Simulation summary

| Crystal | Space group | Case | Method | Result |
|---|---|---|---|---|
| tin hafnium titanium oxide Sn2HfTiO6 | #38 | under uniaxial strain of +2.4% in the [001] direction, other dimensions fixed | GGA-PBEsol | mean distance to the closest neighbouring atom 1.972 Å; minimum first-shell coordination distance d_min of O 1.818 Å; maximum distance from O to its first-shell neighbors 2.201 Å |
| cadmium magnesium tungsten oxide Cd2MgWO6 | #87 | keeping the Sr2MgWO6 lattice | GGA-PBE | mean distance to the closest neighbouring atom 2.069 Å; ⟨d_NN⟩ (Cd site, 12-fold coordination) 2.848 Å |
| iridium platinum silicide IrPtSi2 | #11 | (010) in-plane biaxial strain of +2%, no out-of-plane cell relaxation | GGA-PBE | mean distance to the closest neighbouring atom 2.440 Å; minimum first-shell coordination distance d_min of Ir 2.427 Å; maximum distance from Ir to its first-shell neighbors 3.092 Å |
| MnGeS2 | #12 | (001) in-plane biaxial strain of -1.5%, no out-of-plane cell relaxation | GGA-PBE | mean distance to the closest neighbouring atom 2.590 Å; minimum first-shell coordination distance d_min of Ge 2.687 Å; maximum distance from Ge to its first-shell neighbors 2.690 Å |